Relaxed structures from a DFT study of a free-standing (101) film of 8 cation layers cut from non-polar orthorhombic (Pbcn) Hf0.5Zr0.5O2; indexed on a 4.9 × 5.7 × 5.2 Å cell, Hf and Zr in alternate planes, bare

They can include metastable forms, forms that only their symmetry keeps from distorting, and reference structures, such as a clean host or a free molecule. Many lattices were held, and may come from another functional. Learned potentials proposed many of the starting structures, and made any amorphous part.

A film (8 Hf, 32 O and 8 Zr atoms), relaxed in r2SCAN+rVV10:
48
Lattice="5.6945 0 0 0 7.185 0 0 0 26.5" pbc="T T F"
O 1.043 0.236 7.015
O 4.223 0.221 6.976
O 1.052 3.75 7.017
O 4.246 3.773 6.985
Hf 5.368 1.987 7.434
Zr 5.343 5.601 7.413
Zr 2.585 3.779 8.34
Hf 2.58 0.213 8.35
O 3.686 5.605 8.624
O 3.722 1.98 8.672
O 1.086 1.979 8.886
O 1.061 5.605 8.865
O 2.378 0.169 10.467
O 2.363 3.822 10.478
O 5.46 0.186 10.689
O 5.428 3.808 10.662
Hf 0.796 5.581 10.935
Zr 0.777 2.006 10.95
Zr 3.772 0.19 11.987
Hf 3.759 3.803 11.99
O 4.787 2.012 12.244
O 4.823 5.574 12.268
O 2.189 2.014 12.433
O 2.198 5.574 12.428
O 3.455 0.219 14.073
O 3.463 3.778 14.067
O 0.831 0.218 14.233
O 0.865 3.779 14.257
Hf 1.895 1.989 14.511
Zr 1.881 5.601 14.514
Hf 4.859 0.211 15.565
Zr 4.876 3.786 15.551
O 0.226 1.984 15.84
O 0.195 5.606 15.812
O 3.292 1.972 16.022
O 3.278 5.621 16.033
O 4.593 0.187 17.635
O 4.572 3.814 17.616
O 1.937 3.812 17.827
O 1.97 0.187 17.874
Hf 3.079 5.58 18.15
Zr 3.073 2.013 18.16
Zr 0.315 0.191 19.085
Hf 0.293 3.806 19.066
O 1.415 2.02 19.516
O 4.61 2.041 19.481
O 1.437 5.571 19.524
O 4.618 5.558 19.485
